InAl2N3 (P3m1), +0.75% biaxial strain in the (10-10) plane by HISS => theoretical electronic band gap 2.77 eV
HfPtO4 (I4_1md) by DD-RSH-CAM => theoretical electronic band gap 3.65 eV